First-principles data

formula & space group & theory & remark & highest-frequency Γ mode without LO–TO splitting [cm⁻¹] \\
\hline
TiTa$_3$Co$_7$Cu & P3m1 & EAM (force field) & without LO-TO splitting & 403 \\